Calculated properties

With GGA-PBEsol, we obtain for cubic CsAlS2 (space group Fd-3m, No. 227) (remark: without LO-TO splitting) a maximum zone-center phonon frequency (no LO-TO splitting) of 509 cm^-1.
Calculations on trigonal PtSeTe (space group P3m1, No. 156) with PET-OMat-S (machine-learned potential) (remark: doubtful: it includes the strain energy of another functional's geometry) yield a heat of formation of -0.38 eV atom⁻¹.